With DFT (LDA), we obtain for SeV (P6_3/mmc, hexagonal) (+1.2% biaxial strain in the (10-10) plane) (remark: not the ground state) a density of states within about 0.2 eV of the Fermi level of 1.125 states/eV per atom, a mean Fermi velocity of 2.168 10⁵ m/s, a spin polarisation near the Fermi level of 64.26 % and a largest spin moment on one atom of 2.808 μB. With MACE-MPA-0 (machine-learned potential), we obtain for CrCuRbTe2 (I-4m2, tetragonal) a shear modulus (Hill average) of 13.18 GPa, a Young's modulus (Hill average) of 33.02 GPa, an elastic constant C11 of 52.11 GPa, an elastic constant C12 of 7.38 GPa, an elastic constant C13 of 13.57 GPa and an elastic constant C33 of 30.73 GPa. Calculations on Ga4Ir2Mn (R-3m, rhombohedral) with HSE12s yield a volume of 15.4 Å³/atom. Calculations on KLiSbTl (R3m, rhombohedral) with PBEsol+D3(BJ) yield a bulk modulus of 22 GPa. With HSEsol, we obtain for Ga2Mn3Si (Cmmm, orthorhombic) (on the lattice of Mn3Al2Si) a magnetic moment of 1.80 μB/atom. Calculations on TaRu (P4/nmm) with PET-OMat-S (machine-learned potential) yield a formation energy of -0.17 eV/atom. With hybrid DFT (HSE06), we obtain for C4NNa4P3 (Pmm2, orthorhombic) a density of 1.634 g/cm³, a mean distance to the nearest neighbour of 1.868 Å, a lattice constant a of 5.564 Å, a lattice constant b of 8.485 Å and a lattice constant c of 5.317 Å. Calculations on H6Li2Pt (Fm-3m, cubic) with rSCAN yield a computed band gap of 3.21 eV.